In$_{3}$AlAs$_{4}$ (indium aluminum arsenide) in Pm, Cd replacing Al ($\mathrm{Cd_{Al}}$) (site 1 of 2), 1/4 substitution by DFT-LDA (remark: doubtful: it includes the strain energy of another functional's geometry) => substitution energy 1.22 eV